First-principles data

CaNaI3 [R-3, no. 148], temperature: 300; Boltzmann equation in PET-MAD, on a structure that the potential relaxed and DFT didn't; wave-like tunneling fraction of κ_L at room temperature from the Boltzmann transport equation with a machine learning potential: 16 %; Γ_4ph/Γ_total of heat-carrying modes (300 K, BTE, ML potential): 18 %; thermal-conductivity-weighted median phonon mean free path at room temperature from the BTE with a machine-learning interatomic potential: 14.0 nm
AgKO2 [Cmcm, no. 63], temperature: 300; Boltzmann equation in PET-MAD, on a structure that the potential relaxed and DFT didn't; wave-like tunneling fraction of κ_L at room temperature from the Boltzmann transport equation with a machine learning potential: 6 %; Γ_4ph/Γ_total of heat-carrying modes (300 K, BTE, ML potential): 17 %; thermal-conductivity-weighted median phonon mean free path at room temperature from the BTE with a machine-learning interatomic potential: 7.9 nm
LuLaSe3 [Cmcm, no. 63], temperature: 300; Boltzmann equation in PET-MAD, on a structure that the potential relaxed and DFT didn't; wave-like tunneling fraction of κ_L at room temperature from the Boltzmann transport equation with a machine learning potential: 5 %; Γ_4ph/Γ_total of heat-carrying modes (300 K, BTE, ML potential): 8 %; thermal-conductivity-weighted median phonon mean free path at room temperature from the BTE with a machine-learning interatomic potential: 14.9 nm
ZnCa2Br6 [Cm, no. 8], temperature: 300; Boltzmann equation in PET-MAD, on a structure that the potential relaxed and DFT didn't; wave-like tunneling fraction of κ_L at room temperature from the Boltzmann transport equation with a machine learning potential: 16 %; Γ_4ph/Γ_total of heat-carrying modes (300 K, BTE, ML potential): 15 %; thermal-conductivity-weighted median phonon mean free path at room temperature from the BTE with a machine-learning interatomic potential: 13.9 nm
Na3AgO2 [Ibam], temperature: 300; Boltzmann equation in PET-MAD, on a structure that the potential relaxed and DFT didn't; wave-like tunneling fraction of κ_L at room temperature from the Boltzmann transport equation with a machine learning potential: 7 %; Γ_4ph/Γ_total of heat-carrying modes (300 K, BTE, ML potential): 8 %; thermal-conductivity-weighted median phonon mean free path at room temperature from the BTE with a machine-learning interatomic potential: 22.7 nm
MgSrGe2O6 [C2/c, no. 15], temperature: 300; Boltzmann equation in PET-MAD, on a structure that the potential relaxed and DFT didn't; wave-like tunneling fraction of κ_L at room temperature from the Boltzmann transport equation with a machine learning potential: 10 %; Γ_4ph/Γ_total of heat-carrying modes (300 K, BTE, ML potential): 6 %; thermal-conductivity-weighted median phonon mean free path at room temperature from the BTE with a machine-learning interatomic potential: 24.3 nm
SrTeS3 [P213], temperature: 300; Boltzmann equation in PET-MAD, on a structure that the potential relaxed and DFT didn't; wave-like tunneling fraction of κ_L at room temperature from the Boltzmann transport equation with a machine learning potential: 21 %; Γ_4ph/Γ_total of heat-carrying modes (300 K, BTE, ML potential): 8 %; thermal-conductivity-weighted median phonon mean free path at room temperature from the BTE with a machine-learning interatomic potential: 10.7 nm
Ho3SbO3 [C2/m], temperature: 300; Boltzmann equation in PET-OMat, on a structure that the potential relaxed and DFT didn't; wave-like tunneling fraction of κ_L at room temperature from the Boltzmann transport equation with a machine learning potential: 15 %; Γ_4ph/Γ_total of heat-carrying modes (300 K, BTE, ML potential): 18 %; thermal-conductivity-weighted median phonon mean free path at room temperature from the BTE with a machine-learning interatomic potential: 13.8 nm; lattice thermal conductivity κ_a at room temperature (Boltzmann transport, ML potential): 1.31 W/m·K; BTE-calculated LTC along the b axis at room temperature using a machine-learning force field (MLFF): 2.29 W/m·K; lattice thermal conductivity κ_L in the c direction at room temperature from the phonon BTE with a machine learning interatomic potential: 1.27 W/m·K
Hg2GeS4 [I-4], temperature: 300; Boltzmann equation in PET-MAD, on a structure that the potential relaxed and DFT didn't; wave-like tunneling fraction of κ_L at room temperature from the Boltzmann transport equation with a machine learning potential: 10 %; Γ_4ph/Γ_total of heat-carrying modes (300 K, BTE, ML potential): 19 %; thermal-conductivity-weighted median phonon mean free path at room temperature from the BTE with a machine-learning interatomic potential: 33.6 nm
NbKO2 [P6_3/mmc, no. 194], temperature: 300; Boltzmann equation in PET-MAD, on a structure that the potential relaxed and DFT didn't; wave-like tunneling fraction of κ_L at room temperature from the Boltzmann transport equation with a machine learning potential: 1 %; Γ_4ph/Γ_total of heat-carrying modes (300 K, BTE, ML potential): 12 %; thermal-conductivity-weighted median phonon mean free path at room temperature from the BTE with a machine-learning interatomic potential: 33.7 nm
Ca2CuPS [P63/mmc], temperature: 300; Boltzmann equation in PET-MAD, on a structure that the potential relaxed and DFT didn't; wave-like tunneling fraction of κ_L at room temperature from the Boltzmann transport equation with a machine learning potential: 2 %; Γ_4ph/Γ_total of heat-carrying modes (300 K, BTE, ML potential): 7 %; thermal-conductivity-weighted median phonon mean free path at room temperature from the BTE with a machine-learning interatomic potential: 23.8 nm
Tm2LiPS2 [R3m, no. 160], temperature: 300; Boltzmann equation in PET-OMat, on a structure that the potential relaxed and DFT didn't; wave-like tunneling fraction of κ_L at room temperature from the Boltzmann transport equation with a machine learning potential: 3 %; Γ_4ph/Γ_total of heat-carrying modes (300 K, BTE, ML potential): 8 %; thermal-conductivity-weighted median phonon mean free path at room temperature from the BTE with a machine-learning interatomic potential: 31.6 nm
UCs4O5 [I4, no. 79], temperature: 300; Boltzmann equation in PET-OMat, on a structure that the potential relaxed and DFT didn't; wave-like tunneling fraction of κ_L at room temperature from the Boltzmann transport equation with a machine learning potential: 12 %; Γ_4ph/Γ_total of heat-carrying modes (300 K, BTE, ML potential): 14 %; thermal-conductivity-weighted median phonon mean free path at room temperature from the BTE with a machine-learning interatomic potential: 13.8 nm
Li2BeBrCl3 [R-3], temperature: 300; Boltzmann equation in PET-MAD, on a structure that the potential relaxed and DFT didn't; wave-like tunneling fraction of κ_L at room temperature from the Boltzmann transport equation with a machine learning potential: 55 %; Γ_4ph/Γ_total of heat-carrying modes (300 K, BTE, ML potential): 20 %; thermal-conductivity-weighted median phonon mean free path at room temperature from the BTE with a machine-learning interatomic potential: 3.3 nm
LiP2 [P2_1/c, no. 14], temperature: 300; Boltzmann equation in PET-MAD, on a structure that the potential relaxed and DFT didn't; wave-like tunneling fraction of κ_L at room temperature from the Boltzmann transport equation with a machine learning potential: 1 %; Γ_4ph/Γ_total of heat-carrying modes (300 K, BTE, ML potential): 6 %; thermal-conductivity-weighted median phonon mean free path at room temperature from the BTE with a machine-learning interatomic potential: 61.3 nm
SrBa2I4Cl2 [Pm, no. 6], temperature: 300; Boltzmann equation in PET-MAD, on a structure that the potential relaxed and DFT didn't; wave-like tunneling fraction of κ_L at room temperature from the Boltzmann transport equation with a machine learning potential: 31 %; Γ_4ph/Γ_total of heat-carrying modes (300 K, BTE, ML potential): 12 %; thermal-conductivity-weighted median phonon mean free path at room temperature from the BTE with a machine-learning interatomic potential: 7.1 nm
In3Sc2CsTe8 [C2/m, no. 12], temperature: 300; Boltzmann equation in PET-MAD, on a structure that the potential relaxed and DFT didn't; wave-like tunneling fraction of κ_L at room temperature from the Boltzmann transport equation with a machine learning potential: 29 %; Γ_4ph/Γ_total of heat-carrying modes (300 K, BTE, ML potential): 14 %; thermal-conductivity-weighted median phonon mean free path at room temperature from the BTE with a machine-learning interatomic potential: 3.2 nm
HfK4O4 [P-1, no. 2], temperature: 300; Boltzmann equation in PET-MAD, on a structure that the potential relaxed and DFT didn't; wave-like tunneling fraction of κ_L at room temperature from the Boltzmann transport equation with a machine learning potential: 26 %; Γ_4ph/Γ_total of heat-carrying modes (300 K, BTE, ML potential): 11 %; thermal-conductivity-weighted median phonon mean free path at room temperature from the BTE with a machine-learning interatomic potential: 12.7 nm
SrICl [Pnma, no. 62], temperature: 300; Boltzmann equation in PET-MAD, on a structure that the potential relaxed and DFT didn't; wave-like tunneling fraction of κ_L at room temperature from the Boltzmann transport equation with a machine learning potential: 15 %; Γ_4ph/Γ_total of heat-carrying modes (300 K, BTE, ML potential): 11 %; thermal-conductivity-weighted median phonon mean free path at room temperature from the BTE with a machine-learning interatomic potential: 7.8 nm
NaSbO3 [Pnna], temperature: 300; Boltzmann equation in PET-MAD, on a structure that the potential relaxed and DFT didn't; wave-like tunneling fraction of κ_L at room temperature from the Boltzmann transport equation with a machine learning potential: 9 %; Γ_4ph/Γ_total of heat-carrying modes (300 K, BTE, ML potential): 10 %; thermal-conductivity-weighted median phonon mean free path at room temperature from the BTE with a machine-learning interatomic potential: 23.5 nm
YCaPS [P4/mmm, no. 123], temperature: 300; Boltzmann equation in PET-MAD, on a structure that the potential relaxed and DFT didn't; wave-like tunneling fraction of κ_L at room temperature from the Boltzmann transport equation with a machine learning potential: 1 %; Γ_4ph/Γ_total of heat-carrying modes (300 K, BTE, ML potential): 11 %; thermal-conductivity-weighted median phonon mean free path at room temperature from the BTE with a machine-learning interatomic potential: 27.9 nm
BiSrRb [Pnma, no. 62], temperature: 300; Boltzmann equation in PET-MAD, on a structure that the potential relaxed and DFT didn't; wave-like tunneling fraction of κ_L at room temperature from the Boltzmann transport equation with a machine learning potential: 7 %; Γ_4ph/Γ_total of heat-carrying modes (300 K, BTE, ML potential): 12 %; thermal-conductivity-weighted median phonon mean free path at room temperature from the BTE with a machine-learning interatomic potential: 20.4 nm
HfInAgS4 [Imma, no. 74], temperature: 300; Boltzmann equation in PET-MAD, on a structure that the potential relaxed and DFT didn't; wave-like tunneling fraction of κ_L at room temperature from the Boltzmann transport equation with a machine learning potential: 15 %; Γ_4ph/Γ_total of heat-carrying modes (300 K, BTE, ML potential): 11 %; thermal-conductivity-weighted median phonon mean free path at room temperature from the BTE with a machine-learning interatomic potential: 18.9 nm
Hf2N2Se [P63/mmc], temperature: 300; Boltzmann equation in PET-MAD, on a structure that the potential relaxed and DFT didn't; wave-like tunneling fraction of κ_L at room temperature from the Boltzmann transport equation with a machine learning potential: 1 %; Γ_4ph/Γ_total of heat-carrying modes (300 K, BTE, ML potential): 6 %; thermal-conductivity-weighted median phonon mean free path at room temperature from the BTE with a machine-learning interatomic potential: 27.5 nm
BeYRbF6 [P2_1/m, no. 11], temperature: 300; Boltzmann equation in PET-MAD, on a structure that the potential relaxed and DFT didn't; wave-like tunneling fraction of κ_L at room temperature from the Boltzmann transport equation with a machine learning potential: 18 %; Γ_4ph/Γ_total of heat-carrying modes (300 K, BTE, ML potential): 11 %; thermal-conductivity-weighted median phonon mean free path at room temperature from the BTE with a machine-learning interatomic potential: 14.8 nm
CaAsN [Pnma, no. 62], temperature: 300; Boltzmann equation in PET-MAD, on a structure that the potential relaxed and DFT didn't; wave-like tunneling fraction of κ_L at room temperature from the Boltzmann transport equation with a machine learning potential: 10 %; Γ_4ph/Γ_total of heat-carrying modes (300 K, BTE, ML potential): 11 %; thermal-conductivity-weighted median phonon mean free path at room temperature from the BTE with a machine-learning interatomic potential: 8.6 nm
Rb5TaCu2P4 [P-1], temperature: 300; Boltzmann equation in PET-MAD, on a structure that the potential relaxed and DFT didn't; wave-like tunneling fraction of κ_L at room temperature from the Boltzmann transport equation with a machine learning potential: 30 %; Γ_4ph/Γ_total of heat-carrying modes (300 K, BTE, ML potential): 10 %; thermal-conductivity-weighted median phonon mean free path at room temperature from the BTE with a machine-learning interatomic potential: 8.5 nm
CdBa2P2 [Cmc2_1, no. 36], temperature: 300; Boltzmann equation in PET-MAD, on a structure that the potential relaxed and DFT didn't; wave-like tunneling fraction of κ_L at room temperature from the Boltzmann transport equation with a machine learning potential: 6 %; Γ_4ph/Γ_total of heat-carrying modes (300 K, BTE, ML potential): 10 %; thermal-conductivity-weighted median phonon mean free path at room temperature from the BTE with a machine-learning interatomic potential: 22.6 nm
Pd3Rb2Se4 [Fddd, no. 70], temperature: 300; Boltzmann equation in PET-MAD, on a structure that the potential relaxed and DFT didn't; wave-like tunneling fraction of κ_L at room temperature from the Boltzmann transport equation with a machine learning potential: 10 %; Γ_4ph/Γ_total of heat-carrying modes (300 K, BTE, ML potential): 17 %; thermal-conductivity-weighted median phonon mean free path at room temperature from the BTE with a machine-learning interatomic potential: 7.5 nm
Cu3VTe2S2 [Cmm2], temperature: 300; Boltzmann equation in PET-OMat, on a structure that the potential relaxed and DFT didn't; wave-like tunneling fraction of κ_L at room temperature from the Boltzmann transport equation with a machine learning potential: 1 %; Γ_4ph/Γ_total of heat-carrying modes (300 K, BTE, ML potential): 15 %; thermal-conductivity-weighted median phonon mean free path at room temperature from the BTE with a machine-learning interatomic potential: 93.9 nm
TaK2SbO6 [Fm-3m, no. 225], temperature: 300, grain: 20; Boltzmann equation in PET-MAD, on a structure that the potential relaxed and DFT didn't; wave-like tunneling fraction of κ_L at room temperature from the Boltzmann transport equation with a machine learning potential: 3 %; Γ_4ph/Γ_total of heat-carrying modes (300 K, BTE, ML potential): 8 %; thermal-conductivity-weighted median phonon mean free path at room temperature from the BTE with a machine-learning interatomic potential: 37.2 nm; κ_l,avg (grain size 20 nm, 300 K, MLIP-BTE): 8.08 W/m·K
NaCs2PO4 [P2_1/m, no. 11], temperature: 300; Boltzmann equation in PET-MAD, on a structure that the potential relaxed and DFT didn't; wave-like tunneling fraction of κ_L at room temperature from the Boltzmann transport equation with a machine learning potential: 19 %; Γ_4ph/Γ_total of heat-carrying modes (300 K, BTE, ML potential): 15 %; thermal-conductivity-weighted median phonon mean free path at room temperature from the BTE with a machine-learning interatomic potential: 7.3 nm